crystal	space group	measured	functional	G-modulus [GPa]	Young's modulus [GPa]	Poisson's ratio (μ)	ρ<sub>calc</sub> [g/cc]	bulk modulus (K) [GPa]	elastic anisotropy (universal index)
HfMn2Ni9	P4/mmm	-	r²SCAN	94.0	241	0.28	9.66	186	0.71
triclinic C<sub>8</sub>H<sub>8</sub>Cu<sub>3</sub>Na<sub>2</sub>O<sub>16</sub>	P-1	-	r2SCAN+rVV10	9.3	23.9	0.29	2.41	16.7	2.1
monoclinic La<sub>4</sub>Bi<sub>2</sub>N<sub>2</sub>S	C2/m	-	r2SCAN+rVV10	22.3	57.0	0.28	6.89	38.5	2.6
monoclinic potassium hexafluorozirconate	C2/c	density 3.48 g/cm³ (298 K)	r²SCAN	22.1	57.3	0.30	3.64	45.9	0.76
La4PtSeS2	P2/m	-	r2SCAN+rVV10	33.8	88.5	0.31	6.95	76.5	0.67
trigonal Zr<sub>8</sub>O<sub>2</sub>N	P-3m1	-	r²SCAN	39.5	107	0.36	6.31	124	1.9
orthorhombic Y<sub>2</sub>RhAs	Amm2	-	r²SCAN	48.1	124	0.29	6.74	99.3	0.33
tetragonal RbAuSe<sub>2</sub>	P4/mbm	-	r2SCAN+rVV10	13.9	35.5	0.28	6.34	24.6	1.3
TaMo2B2	P4/mbm	-	r²SCAN	185	459	0.24	11.1	298	0.05
trigonal LaHfNbO<sub>6</sub>	P-31c	-	r²SCAN	56.6	150	0.32	6.53	132	0.89
monoclinic RbCrIO<sub>6</sub>	C2	-	r²SCAN	23.1	61.3	0.32	4.20	45.4	3.7
tetragonal CaLa<sub>2</sub>BiN	P4/mmm	-	r2SCAN+rVV10	39.8	101	0.26	7.04	70.8	0.29